Within HSE06 hybrid DFT, interstitial Ru in AlSb (F-43m) (remark: a lower state may be missing; spin-orbit coupling matters here, and is left out; less sure for a partly filled d or f shell; a charge may not be stable; this method missed its lab check) is found to have a transition level above valence band (0/-2) of 1.53 eV and a transition level below conduction band (0/-2) of 0.22 eV.
Within HSE06 hybrid DFT, the F interstitial in macedonite (lead titanium oxide) (remark: a lower state may be missing; the host's gap is unsure; the guest may have taken a host atom's site; this method missed its lab check) is found to have a transition level above valence band (+1/-1) of 0.94 eV and a transition level below conduction band (+1/-1) of 2.20 eV.
A pair made of C on the N site and B on the Al site in aluminum nitride (ground-state configuration in each charge state) was studied in DD-r²SCAN (remark: not checked against measurements), where its transition level above valence band (+2/0) equals 1.54 eV, its pressure coefficient of the transition level's height above the valence band (+2/0) equals -17 meV/GPa and its pressure coefficient of the transition level's depth below the conduction band (+2/0) equals 61 meV/GPa.
an extra Zn atom in amorphous hydrogenated SiC (SiC:H) containing 42% H (most stable site in each amorphous cell, cell-averaged) was studied in PBEsol on r²SCAN geometries (remark: not checked against measurements; the glass is a bond-switching model; charge or spin leaves the guest in some cells; a charge between them is left out, as it didn't stay on the guest), where its transition level above valence band (+2/0) equals 0.03 eV.
Within DD-RSH-CAM, vanadium on the Zr site in tetragonal zirconium oxide (remark: less sure for a partly filled d or f shell; this method missed its lab check) is found to have a transition level above valence band (-1/-2) of 5.29 eV and a transition level below conduction band (-1/-2) of 1.37 eV.
A pair made of a substitutional Sb dopant and a substitutional Au dopant in silicon (total magnetic moment 1 μB for q = +1 and 2 μB for q = 0) was studied in HISS (remark: the spin is unsure; this method missed its lab check), where its transition level above valence band (+1/0) equals 0.37 eV and its transition level below conduction band (+1/0) equals 1.05 eV.
Interstitial Cu in alpha-Al2O3 (R-3c) (in its lowest form at each charge) was studied in HSE06 hybrid DFT (remark: not checked against measurements), where its transition level above valence band (+3/+2) equals 0.77 eV, its pressure coefficient of the transition level's height above the valence band (+3/+2) equals -14 meV/GPa and its pressure coefficient of the transition level's depth below the conduction band (+3/+2) equals 66 meV/GPa.
free-standing 1T-ZrSe2 monolayer with As at the Se site was studied in r²SCAN+rVV10 with spin–orbit coupling (remark: depends on the cell's size; such values missed their lab check), where its transition level above valence band (+2/+1) equals -0.45 eV, its transition level below conduction band (+2/+1) equals 1.13 eV and its transition level relative to the vacuum level (+2/+1) equals -6.28 eV.
Within r²SCAN with HSE06 band edges + a hydrogenic model with r²SCAN's band mass, the P interstitial in bixbyite indium sesquioxide (Ia-3, no. 206) (remark: a lower state may be missing; an unsure finite-size correction; the host's gap may be too narrow) is found to have a transition level above valence band (+3/+2) of 2.38 eV and a transition level below conduction band (+3/+2) of 0.23 eV.
The Li interstitial in tellurium-I was studied in r²SCAN+rVV10 with HSE06 band edges + a hydrogenic model with r²SCAN's band mass (remark: an unsure finite-size correction; a lower state may be missing; spin-orbit coupling matters here, and is left out; this method missed its lab check), where its transition level above valence band (+1/0) equals 0.61 eV and its transition level below conduction band (+1/0) equals 0.00 eV.
Within HISS, Os on Ga's site in InGaZnO4 (P2/m) (with its cations ordered, net spin 2 μB at charge +3 and 1 μB at charge +2) (remark: this method missed its lab check) is found to have a transition level above valence band (+3/+2) of 1.40 eV and a transition level below conduction band (+3/+2) of 2.64 eV.
Within PBEsol on r²SCAN geometries, an excess Cu atom in borophosphosilicate glass with B/Si = 3/14 and P/Si = 2/14 (most stable site in each amorphous cell, cell-averaged) (remark: not checked against measurements; the glass is a bond-switching model) is found to have a transition level above valence band (+1/-1) of 3.47 eV.
an extra Sb atom in organosilicate glass (SiCOH) with two methyl groups to three Si (mean over cells' lowest sites) was studied in r²SCAN+rVV10 on r²SCAN geometries (remark: not checked against measurements; the glass is a bond-switching model), where its transition level above valence band (+2/+1) equals 0.31 eV, its transition level above valence band (+1/0) equals 2.50 eV and its transition level above valence band (0/-1) equals 4.66 eV.
Within HSE06 hybrid DFT, La on the C site in 4H-silicon carbide (P6_3mc, no. 186) (2b site, CN = 4 (Si), d_avg = 1.88 Å) (remark: less sure for a partly filled d or f shell; a charge may not be stable; an unsure finite-size correction; the host's gap may be too narrow; not checked against measurements) is found to have a transition level above valence band (+5/+3) of 0.25 eV and a transition level below conduction band (+5/+3) of 2.88 eV.
Within HSE06 hybrid DFT, vanadium on the Ga site in gallium(III) nitride (remark: less sure for a partly filled d or f shell; the host's gap may be too narrow; this method missed its lab check) is found to have a transition level above valence band (+2/+1) of 1.00 eV, a transition level below conduction band (+2/+1) of 2.22 eV, a transition level above valence band (+1/0) of 1.71 eV and a transition level below conduction band (+1/0) of 1.50 eV.
Interstitial Ni in alpha-GeSe (Pnma) was studied in HSE06 hybrid DFT (remark: a lower state may be missing; less sure for a partly filled d or f shell; a charge may not be stable; this method missed its lab check), where its transition level above valence band (+2/+1) equals 0.29 eV and its transition level below conduction band (+2/+1) equals 1.06 eV.
Interstitial Ru in 2H-WS2 (P63/mmc) was studied in HSE06 hybrid DFT (remark: a lower state may be missing; less sure for a partly filled d or f shell; this method missed its lab check), where its transition level above valence band (0/-1) equals 0.96 eV and its transition level below conduction band (0/-1) equals 0.63 eV.
H on the P site in ordered InAs0.25P0.75 (P-43m, no. 215) (alloy with an ordered atomic arrangement) was studied in r²SCAN+rVV10 with HSE06 band edges, where its transition level above valence band (+2/0) equals 0.42 eV and its transition level below conduction band (+2/0) equals 0.73 eV.
Ca on the Si site in ordered Ge0.25Si0.75 (P-4m2, no. 115) (ordered alloy, Wyckoff position 2g with 2 Si and 2 Ge neighbors at an average distance of 2.38 Å) was studied in r²SCAN with HSE06 band edges (remark: a charge may not be stable; this method missed its lab check), where its transition level above valence band (-1/-2) equals 0.83 eV and its transition level below conduction band (-1/-2) equals 0.09 eV.
The K interstitial in α-stannous oxide was studied in HSE06 + a hydrogenic model with r²SCAN's band mass (remark: an unsure finite-size correction; a lower state may be missing; this method missed its lab check), where its transition level above valence band (+1/0) equals 0.33 eV and its transition level below conduction band (+1/0) equals 0.01 eV.
Ni on the Hf site in m-hafnium dioxide (total magnetic moment 2 μB for q = +2 and 1 μB for q = +1) was studied in HISS (remark: the same atoms are lower as another defect; the host itself traps this carrier about as well; this method missed its lab check), where its transition level above valence band (+2/+1) equals 0.81 eV and its transition level below conduction band (+2/+1) equals 5.77 eV.
Within HSE06 hybrid DFT, adsorbed Al atom (Al_ad) on free-standing monolayer 1T-PtSe2 (remark: depends on the cell's size; the same atoms are lower as another defect; such values missed their lab check) is found to have a transition level above valence band (+1/0) of 0.63 eV, a transition level below conduction band (+1/0) of 1.35 eV, a transition level relative to the vacuum level (+1/0) of -5.51 eV, a transition level above valence band (0/-1) of 1.68 eV, a transition level below conduction band (0/-1) of 0.30 eV and a transition level relative to the vacuum level (0/-1) of -4.46 eV.
Sb on the Se site in 2H-tungsten diselenide was studied in r²SCAN+rVV10 with HSE06 band edges + a hydrogenic model with r²SCAN's band mass (remark: this method missed its lab check), where its transition level above valence band (0/-1) equals 0.09 eV and its transition level below conduction band (0/-1) equals 1.41 eV.
As on Se's site in free-standing monolayer InSe was studied in r²SCAN+rVV10 (remark: such values missed their lab check), where its transition level above valence band (+1/0) equals -0.10 eV, its transition level below conduction band (+1/0) equals 2.17 eV, its transition level relative to the vacuum level (+1/0) equals -6.37 eV, its transition level above valence band (0/-1) equals 0.92 eV, its transition level below conduction band (0/-1) equals 1.15 eV and its transition level relative to the vacuum level (0/-1) equals -5.35 eV.
Li on the Be site in wurtzite beryllia (ground-state configuration in each charge state) was studied in HSE06 hybrid DFT (remark: not checked against measurements), where its transition level above valence band (+1/0) equals 0.11 eV, its pressure coefficient of the transition level's height above the valence band (+1/0) equals -6 meV/GPa and its pressure coefficient of the transition level's depth below the conduction band (+1/0) equals 56 meV/GPa.
Within DD-RSH-CAM, Ir on the In site in indium(III) phosphide (remark: spin-orbit coupling matters here, and is left out; less sure for a partly filled d or f shell) is found to have a transition level above valence band (+2/+1) of 0.31 eV, a transition level below conduction band (+2/+1) of 1.14 eV, a transition level above valence band (+1/0) of 0.76 eV, a transition level below conduction band (+1/0) of 0.69 eV, a transition level above valence band (0/-1) of 1.13 eV and a transition level below conduction band (0/-1) of 0.32 eV.
a single O-for-Cl substitution in a free-standing monolayer of beta-ZrNCl was studied in HSE06 hybrid DFT (remark: such values missed their lab check), where its transition level above valence band (+1/-1) equals 0.86 eV, its transition level below conduction band (+1/-1) equals 2.03 eV and its transition level relative to the vacuum level (+1/-1) equals -6.57 eV.
Be on the Sc site in ordered Sc0.125Al0.875N (Cm, no. 8) (alloy with an ordered atomic arrangement) was studied in DD-RSH-CAM (remark: a lower state may be missing; this method missed its lab check), where its transition level above valence band (0/-1) equals 1.94 eV and its transition level below conduction band (0/-1) equals 4.07 eV.
Re on the Si site in β-silicon nitride (total spin moment of 0 μB in the -1 charge state and 1 μB in the -2 charge state, with a metastable structure in the -1 charge state) was studied in HISS (remark: one charge is never the lowest (negative U); this method missed its lab check), where its transition level above valence band (-1/-2) equals 2.97 eV and its transition level below conduction band (-1/-2) equals 3.66 eV.
Within G0W0 from r²SCAN + r²SCAN relaxation energies, the Mo interstitial in c-boron nitride (remark: a lower state may be missing; not converged with the cell's size; less sure for a partly filled d or f shell; an unsure finite-size correction; the host's gap may be too narrow; not checked against measurements) is found to have a transition level above valence band (+2/+1) of 2.15 eV.
W on the Li site in ferroelectric LN was studied in G0W0 from r²SCAN + r²SCAN relaxation energies (remark: spin-orbit coupling matters here, and is left out; less sure for a partly filled d or f shell; the host's gap is unsure; not converged with the cell's size; not checked against measurements), where its transition level above valence band (+1/-1) equals 4.12 eV.
a V atom substituting for Mo in a free-standing 2H-MoS2 monolayer at +2% biaxial strain was studied in r²SCAN+rVV10 with spin–orbit coupling (remark: such values missed their lab check), where its transition level above valence band (+1/0) equals -0.28 eV, its transition level below conduction band (+1/0) equals 1.57 eV, its transition level relative to the vacuum level (+1/0) equals -6.29 eV, its transition level above valence band (0/-1) equals 0.53 eV, its transition level below conduction band (0/-1) equals 0.76 eV and its transition level relative to the vacuum level (0/-1) equals -5.49 eV.